At the DFT-HSE06 level, a Cl–F defect pair (Cl_O–F_O) in alpha-Al₂O₃ in R-3c (minimum-energy configuration at every charge state) (remark: the pair may not be bound; its two charges lie on unlike sites or axes; not checked against measurements) shows a transition level above the valence band top at a hydrostatic volume change of -1.5% (+2/0) of 6.869 eV, a transition level above the valence band top at a hydrostatic volume change of +1.5% (+2/0) of 6.793 eV, a transition level above the valence band top at -2% biaxial strain in the (001) plane (+2/0) of 7.022 eV, a transition level above the valence band top at +2% biaxial strain in the (001) plane (+2/0) of 6.405 eV, a transition level above the valence band top at -1% strain under uniaxial stress along [100] in the most favourable orientation (+2/0) of 6.844 eV and a transition level above the valence band top at +1% strain under uniaxial stress along [100] in the most favourable orientation (+2/0) of 6.742 eV.
At the DFT-HSE06 level, a vanadium dopant on an Al site in 2H-AlN (minimum-energy configuration at every charge state) (remark: not checked against measurements) shows a transition level above the valence band top at a hydrostatic volume change of -1.5% (+1/0) of 2.343 eV, a transition level above the valence band top at a hydrostatic volume change of +1.5% (+1/0) of 2.259 eV, a transition level above the valence band top at -2% biaxial strain in the (001) plane (+1/0) of 2.568 eV, a transition level above the valence band top at +2% biaxial strain in the (001) plane (+1/0) of 2.027 eV, a transition level above the valence band top at -1% strain under uniaxial stress along [100] (+1/0) of 2.360 eV and a transition level above the valence band top at +1% strain under uniaxial stress along [100] (+1/0) of 2.243 eV.
At the DFT-HSE06 level, Ag on Ga's site in CuAu-I ordered InGaAs2 in P-4m2 (an ordered alloy, in its lowest form at each charge) (remark: the spin is unsure; not checked against measurements) shows a transition level above the valence band top at a hydrostatic volume change of -1.5% (0/-1) of 0.145 eV, a transition level above the valence band top at a hydrostatic volume change of +1.5% (0/-1) of 0.134 eV, a transition level above the valence band top at -2% biaxial strain in the (001) plane (0/-1) of 0.089 eV, a transition level above the valence band top at +2% biaxial strain in the (001) plane (0/-1) of 0.232 eV and a transition level above the valence band top at +1% strain under uniaxial stress along [100] of the tetragonal cell (0/-1) of 0.137 eV.
At the DFT-HSE06 level, a N–Si defect pair (N_As–Si_Ga) in zinc-blende GaAs in F-43m (minimum-energy configuration at every charge state) (remark: the pair may not be bound) shows a transition level above the valence band top at a hydrostatic volume change of -1.5% (+1/-1) of 1.185 eV, a transition level above the valence band top at a hydrostatic volume change of +1.5% (+1/-1) of 1.136 eV, a transition level above the valence band top at -2% biaxial strain in the (001) plane in the most favourable orientation (+1/-1) of 1.057 eV, a transition level above the valence band top at -1% strain under uniaxial stress along [110] in the most favourable orientation (+1/-1) of 1.082 eV and a transition level above the valence band top at +1% strain under uniaxial stress along [110] in the most favourable orientation (+1/-1) of 1.076 eV.
According to DFT-HSE06, an Al–C defect pair (Al_Si–Cᵢ) in 4H-SiC in P6₃mc (minimum-energy configuration at every charge state) (remark: its two charges lie on unlike sites or axes; not checked against measurements) has a transition level above the valence band top at a hydrostatic volume change of -1.5% (+1/0) of 1.471 eV, a transition level above the valence band top at a hydrostatic volume change of +1.5% (+1/0) of 1.471 eV, a transition level above the valence band top at -2% biaxial strain in the (001) plane (+1/0) of 1.749 eV, a transition level above the valence band top at +2% biaxial strain in the (001) plane (+1/0) of 1.090 eV, a transition level above the valence band top at -1% strain under uniaxial stress along [100] in the most favourable orientation (+1/0) of 1.408 eV and a transition level above the valence band top at +1% strain under uniaxial stress along [100] in the most favourable orientation (+1/0) of 1.254 eV.
According to DFT-HSE06, a Se–vacancy defect pair (Se_Si–V_Si) in Si-I (minimum-energy configuration at every charge state) (remark: the spin is unsure) has a transition level above the valence band top at a hydrostatic volume change of -1.5% (+1/0) of 0.585 eV, a transition level above the valence band top at a hydrostatic volume change of +1.5% (+1/0) of 0.562 eV, a transition level above the valence band top at -2% biaxial strain in the (001) plane in the most favourable orientation (+1/0) of 0.709 eV, a transition level above the valence band top at +2% biaxial strain in the (001) plane in the most favourable orientation (+1/0) of 0.475 eV, a transition level above the valence band top at -1% strain under uniaxial stress along [110] in the most favourable orientation (+1/0) of 0.633 eV and a transition level above the valence band top at +1% strain under uniaxial stress along [110] in the most favourable orientation (+1/0) of 0.559 eV.